Crystal & Case & Functional & Remark & Result \\
\hline
Sc-doped polar orthorhombic ZrO2 (Pca2₁) with Sc on 6.25% of cation sites and charge-compensating vacancies on 1.56% of O sites & stress-free, one SQS (Zr30Sc2O63), homogeneous switching, polar layers become spacers and spacers become polar & HSE06 on r2SCAN+rVV10 geometries & not checked against measurements & energy barrier to polarisation reversal, ΔE_b 35.3 meV per formula unit \\
Ca-doped polar orthorhombic HfO2 (Pca2₁) with Ca on 3.12% of cation sites and charge-compensating vacancies on 1.56% of O sites & (001) epitaxial film, biaxial strain of 0%, alloy modelled by one Hf31CaO63 SQS, spatially uniform switching via a tetragonal structure & r2SCAN & not checked against measurements & energy barrier to polarisation reversal, ΔE_b 69.6 meV per formula unit; total energy change on polarization reversal with the dopant configuration frozen 16.3 meV per formula unit; spontaneous polarisation along c, taken as half the switched charge 47.9 μC/cm² \\